According to r²SCAN, Sb1 Sc6 Sn2 (space group P-62m) has an atomic volume of 23.9 Å^3/atom.

According to r²SCAN, Au3 Mg2 Y3 Zn1 (space group Amm2) has a reflectivity (450 nm) of 58 %, a reflectivity (550 nm) of 63 %, a reflectivity (633 nm) of 59 % and a reflectivity (650 nm) of 58 %.

At the r2SCAN+U shifted to the HSE06 gap level, Ni2 O7 V2 (space group P21/c) shows a refractive index n (λ → ∞) of 2.21, an ε∞ of 4.87, a refractive index at 589 nm of 2.30, a birefringence in the long-wavelength limit of 0.090, a birefringence at 589 nm of 0.106 and an Abbe value of 18.

At the r²SCAN level, La3RhSn5 (space group P-62m) shows a ρλ along the worst axis of 22.6 ×10⁻¹⁶ Ω m².

At the r2SCAN+rVV10 level, Au3 Ba1 Bi1 (space group C2/m) shows an interband imaginary permittivity ε″ at 3 eV of 9.3 and an interband imaginary permittivity ε″ at 5 eV of 6.3.

According to HSE, Ba1 S4 Y2 (space group Cmcm) has a computed smallest direct gap of 2.45 eV and a computed band gap with SOC of 2.17 eV.

At the r²SCAN level, Cd3 Ce1 P3 (space group P63/mmc) shows a cerium 5d occupation number per atom of 2.0, a cerium 4f occupation number per atom of 1.3, a centre of gravity of the occupied Ce 4f states with respect to the top of the valence band of -0.23 eV, a cadmium 4d occupation number per atom of 10, a centre of gravity of the occupied Cd 4d states with respect to the top of the valence band of -9.03 eV and a phosphorus 3p occupation number per atom of 4.4.

According to r²SCAN, Ni3Rh2 (space group I4/mmm) has an intraband plasma frequency of 6.77 eV, a square root of the mean-square Fermi velocity of 4.85 ×10⁵ m/s, a ρ·λ of 6.09 ×10⁻¹⁶ Ω m², a lowest Drude plasma frequency of 5.79 eV, a ħω_p (max) of 7.21 eV and a resistivity–mean free path product along the best axis of 5.17 ×10⁻¹⁶ Ω m².

At the r²SCAN level, Hf1 Rb2 S3 (space group Cmcm) shows a r2SCAN band gap before spin-orbit correction of 2.26 eV.

At the r²SCAN level, In1 Mg3 Rh4 (space group R-3m) shows a DOS at the Fermi level of 0.42 per eV per atom.

According to r²SCAN, B20 RhGe has a reflectivity (450 nm) of 54 %, a reflectivity (550 nm) of 55 %, a reflectivity (633 nm) of 46 % and a reflectivity (650 nm) of 46 %.

At the r²SCAN level, Cr1 Ga3 Mg2 S8 (space group R-3m) shows a magnetic moment of 0.00 μB/atom.